Task: estimate the r²SCAN result for an Au_Pd center (next to 8 Pd, 2 W and 2 Zn) in WPd6Zn in P4/mmm (1 in 24).
Answer: near-Fermi-level density of states (DOS, window half-width ≈ 0.4 eV) 0.467 states/eV per atom

Q: What does HSEsol give for a (100)-oriented CoPTe surface in P21/c (11.5 Å film) (remark: doubtful: it includes the strain energy of another functional's geometry)?
A: The surface energy γ is 0.74 J/m^2.

Q: What does HISS give for BaSrMg2Co2Ga4 in P4/mmm?
A: The computed energy gap is 0.00 eV.

Q: What does PBEsol+SOC give for a (001)-oriented HoTiGe surface in P4/nmm (7.6 Å film)?
A: The surface energy γ is 0.68 J/m^2.

Task: estimate the GGA-PBEsol result for a (100)-oriented HfZr2Cr2N5 surface in C2/m (10.4 Å film).
Answer: net magnetic moment μ 0.48 μB/atom

Q: What does optB88-vdW give for a neutral V_O center (site 2 of 2) in La2IrRhP2O2 in P-4m2 (32-atom cell, from the pure elements) (remark: doubtful: it includes the strain energy of another functional's geometry)?
A: The ΔE_f is 5.65 eV.

Q: What does r²SCAN give for a neutral Cu_Si center in BaCuSi2O6 in I4/mmm (40-atom cell, from the pure elements)?
A: The ΔE_f is 8.95 eV.

Task: estimate the HSE result for a neutral H_i center in Sc4GaAl3N8 in Cm (32-atom cell, from the pure elements) (remark: doubtful: it includes the strain energy of another functional's geometry).
Answer: ΔE_f 2.24 eV

Task: estimate the N12 result for a (11-20) slab of LaTaSi3 (about 9 Å thick (on the ordered crystal's own axes), with Sn for the outermost Si).
Answer: near-Fermi-level density of states (DOS, window half-width ≈ 0.2 eV) 0.593 states/eV per atom

Q: What does r²SCAN+SOC give for a neutral Sn_Ru center in Ru3Sn2S2 in R-3m (28-atom cell)?
A: The near-Fermi-level density of states (DOS, window half-width ≈ 0.4 eV) is 0.573 states/eV per atom.

Task: estimate the HSE result for V7Co6 in R-3m (remark: doubtful: it includes the strain energy of another functional's geometry).
Answer: formation energy 0.16 eV/atom

Task: estimate the rMS-RPBEl result for a (110)-oriented Hf2Ti3CN4 surface in I4mm (8.7 Å film).
Answer: near-Fermi-level density of states (DOS, window half-width ≈ 0.2 eV) 0.339 states/eV per atom

Task: estimate the HSE result for Mg3ZnMo4O16 in C2.
Answer: formation energy -2.20 eV/atom

Q: What does HSE give for a neutral Hf_i center in Hf2Mo2C3 in P-1 (35-atom cell)?
A: The near-Fermi-level density of states (DOS, window half-width ≈ 0.4 eV) is 0.305 states/eV per atom.

Task: estimate the GGA-PBEsol result for a Hg_In center (next to 5 In and 6 Pd) in PdIn in C2/m (1 in 15).
Answer: energy of substitution 0.62 eV

Task: estimate the GGA-PBEsol result for a neutral V_Au center (next to 3 Au, 4 Ca, 3 In and 1 Pd) in Ca2PdAu3In2 in P3m1 (32-atom cell, from the pure elements).
Answer: ΔE_f 1.07 eV